| formula | symmetry | case | method | remark | result |
|---|---|---|---|---|---|
| Al(iPr-amd)(CH$_{3}$)* → Al(CH$_{3}$)* + iPr-amd* on the Al-terminated Ni$_{2}$Al$_{3}$(10-11) surface | - | iPr-amd: N,N'-diisopropylacetamidinate | harmonic transition-state theory on RPBE//rev-vdW-DF2 | DFT didn't follow the whole path | decadic logarithm of the forward rate coefficient in s⁻¹ at 200 °C -1.6; decadic logarithm of the forward rate coefficient in s⁻¹ at 300 °C 0.9; decadic logarithm of the forward rate coefficient in s⁻¹ at 400 °C 2.6; common logarithm of the rate constant of the back reaction in s⁻¹ per site, at 300 °C and unit coverages -7.6 |
| Ga$_{3}$AlP$_{4}$ | No. 215 | Si dopant on a Ga site (SiGa), an ordered alloy | r2SCAN meta-GGA | - | silicon Bader net charge at a total defect charge of +1 2.07 e |
| second transition state in the aqueous cleavage of the Si-N bond of Si(OPO(OH)2)(OH)2-NHSiH3 (a cluster model of nitride in phosphoric acid) by HF with HCl | - | 3 further explicit waters, etchant at 1 mol/L, its parts already together, associative path; at this point: Si-N breaks | B3LYP-D4/C-PCM | - | Si–N_LG distance (LG: leaving group) 2.481 Å; imaginary frequency magnitude 157 cm⁻¹ |
| rutile GeO2 (P42/mnm) with W on 6.25% of the Ge sites (2.2×10²¹ cm⁻³) | - | periodic array of neutral dopants, at the undoped r2SCAN lattice, site symmetry mmm, no spin-orbit coupling | LAK on r2SCAN geometries | not checked against measurements; another form is close in energy, and other methods may prefer it | total spin moment per impurity 2 μB; site-projected magnetic moment of W 1.54 μB; mag. moment on the atoms bonded to W 0.05 μB |
| bare Ta(110) | - | ordered monolayer of the thiol C6HF5S (R-SH → RS* + ½ H2, R = pentafluorophenyl), 3.72 molecules per nm², 2 per cell | r2SCAN+rVV10 on rev-vdW-DF2 geometries | not checked against measurements; a packing with broken molecules is lower, so the layer may not last | average reaction energy per adsorbate (uncoated surface and gas as reference, negative = favourable) -3.35 eV |
| amorphous indium gallium zinc oxide with an atomic ratio of In:Ga:Zn = 2:1:1 | - | Ga atom (bonded to 4 O; 3.16 Å from the defect) at interstitial H (charge -1; as H on metal; nearest metals In at 1.8 Å, Ga at 1.9 Å, Ga at 2.7 Å, Ga at 3.2 Å and In at 3.2 Å) | HSE06 on r2SCAN geometries | such values missed their lab check; a learned potential made the glass; the structure isn't a minimum in HSE06; usually not the lowest form at this charge; includes a lasting rearrangement of the glass; the sign means little, as η is near 1 | quadrupole interaction constant C_Q of the ⁷¹Ga nucleus -15.8 MHz |
| a shorted capacitor of wurtzite AlN (0001) between Pt(111) electrodes | - | 8 cation planes thick, fcc Pt strained to fit the film, abrupt single-domain model, with 1/3 H added for each outermost cation at its top interface | RPBE on r2SCAN+rVV10 geometries | not checked against measurements; an electrode reconstructed; such voltages were far off in lab checks, mostly with the wrong sign | built-in bias from the top-minus-bottom electron barrier difference at zero electric displacement -0.11 V |
| elementary step CuO(cod)(ads) → CuO(ads) + cod(ads) on Cu(111) | - | cod: 1,5-cyclooctadiene | rev-vdW-DF2 | the saddle has no imaginary mode on a rigid slab | length of the breaking Cu-C bond in the transition state 3.84 Å; transition-state net Bader charge of the adsorbate -0.67 e; ZPE difference between transition state and initial state -0.05 eV |